DFT results

compound	symmetry	system	method	remark	result
bixbyite In2O3	No. 206	vacancy-H pair (V_O–H_i), charge +1, C1 symmetry, local vibrational mode: the 3rd highest of 3	PBEsol at r2SCAN's lattice	the H fills the vacancy; may lie within the host's longitudinal optical band	harmonic vibrational frequency 627 cm-1
gas-phase dissociative ionization e⁻ + As(vinyl)2 → As(vinyl)⁺ + C2H3 + 2 e⁻	-	-	B2GP-PLYP-D3(BJ)//ωB97X-D3(BJ)	not checked against measurements	thermodynamic threshold (T = 0 K) 11.23 eV
[Bi(H2O)8]3+ in water	-	square antiprismatic, singlet	ωB97M-V/SMD//B3LYP-D4 with 12 explicit outer waters	-	average net IAO charge on all outer waters combined 0.73 e
Bi_2 cluster on the clean m-HfO2(-111) surface	-	unreacted with the surface	HSE06+D3(BJ)//r2SCAN+rVV10	the same calculation in r2SCAN+rVV10 missed its lab check	energy of the heaped or upright form less the flat-lying form 0.95 eV
a 6-atom Ta cluster on Cu(100)	-	-	r2SCAN+rVV10	this method missed its lab check; reactions weren't searched for, so a lower one may exist	energy difference E(surface bonds broken) − E(lowest intact form) -0.49 eV
electron-impact ion-pair formation from gas-phase (CF3CO)2O giving rearranged CF3C(O)OC(O)CF2⁺ and F⁻	-	parent molecule: trifluoroacetic anhydride	r2SCAN-D4//ωB97X-D3(BJ)	not checked against measurements	thermodynamic threshold (T = 0 K) 9.59 eV
O vacancy near the a-HfO2/monolayer-WS2 interface	-	3.2 Å into the amorphous HfO2 from interface 1, total charge +1, reaction: H in the O vacancy → the vacancy + H on a nearby anion	r2SCAN+rVV10 + transition-state theory with a kT/h prefactor	one path at one site in one model; not checked against measurements	base-10 logarithm of the zero-point-corrected forward rate in s⁻¹ at 125 °C -17.7; base-10 logarithm of the zero-point-corrected forward rate in s⁻¹ at 400 °C -4.9
HfO2:Co (Pca2₁, 6.25% cation-site substitution, 3.12% of O sites vacant for charge balance)	-	stress-free, one quasi-random Hf30Co2O62 cell, uniform polarization reversal with oxygen crossing the cation planes, through Pbcm	HSE06 on r2SCAN+rVV10 geometries	-	calculated electronic band gap (at the transition state) 4.07 eV
cleavage of the GeFI–I bond in gas-phase GeFI2	-	-	CCSD(T)//ωB97X-D3(BJ)	not checked against measurements	bond dissociation energy D_0 0.77 eV
α-quartz SiO2	-	Al-H pair (Al_Si–H_i), charge -1, spin 1/2, about C1 symmetry	r2SCAN on HSE06 geometries	this charge is never the stable one	net unpaired spin on all aluminum atoms combined 0.00 electrons; net unpaired spin on all hydrogen atoms combined 0.81 electrons; net unpaired spin on all oxygen atoms combined 0.18 electrons; net unpaired spin on all silicon atoms combined 0.00 electrons
AlHF2⁻(g) → AlF2(g) + H⁻(g)	-	-	ωB97M-V//ωB97X-D3(BJ)	not checked against measurements	0 K dissociation energy 3.34 eV
gas-phase dipolar dissociation e⁻ + Cr(CO)4 → Cr(CO)3⁻ + CO⁺ + e⁻	-	-	PBE0-D3(BJ)//ωB97X-D3(BJ)	not checked against measurements; the double hybrid and the other functionals disagree; a ground state's spin is unsure	thermodynamic threshold (T = 0 K) 14.08 eV